{"formula": "Ti₂AsH", "sg": "Cmcm", "case": "(130)-oriented surface", "xc": "DFT (r2SCAN)", "work function [eV]": 3.89}
{"formula": "ZnCuAgGeTe₄", "sg": "I4̄", "case": "(213)-oriented surface", "xc": "DFT (r2SCAN)", "surface energy per unit area [J/m2]": 0.37}
{"formula": "Hf6RuSb2", "sg": "P-62m", "xc": "DFT (r2SCAN)", "mass density [g/cm³]": 12.45, "ΔE vs. competing phases [meV per atom]": 15, "cohesive energy (E_coh) [eV/atom]": 6.05, "density of states at the Fermi level [per eV per atom]": 0.64}
{"formula": "CrRbF₆", "sg": "R3̄", "xc": "r2SCAN+U", "E_form [eV/atom]": -2.62}
{"formula": "MgNi3Ga2", "sg": "P63/mmc", "xc": "DFT (r2SCAN)", "magnetic moment per atom [μB/atom]": 0.00}
{"formula": "Ti3ZnO", "sg": "Cmcm", "xc": "r2SCAN+DMFT at 600 K with a fixed double counting, paramagnetic", "calculated paramagnetic-phase band gap from dynamical mean-field theory [eV]": 0.0, "DMFT mass enhancement": 1.20, "Sommerfeld parameter γ per f.u. in dynamical mean-field theory (DMFT) [mJ/(mol K²)]": 8.4, "instantaneous local moment (DFT+DMFT) [μB]": 1.613}
{"formula": "Al₃V₈", "sg": "C2/m", "xc": "DFT (r2SCAN)", "mass density [g/cm³]": 5.35, "ΔE vs. competing phases [meV per atom]": 105, "cohesive energy (E_coh) [eV/atom]": 4.55, "density of states at the Fermi level [per eV per atom]": 0.85}
{"formula": "Fe2Al3Si3", "sg": "P21/c", "xc": "DFT (r2SCAN)", "modulus of rigidity (G) [GPa]": 100, "Young's modulus [GPa]": 248}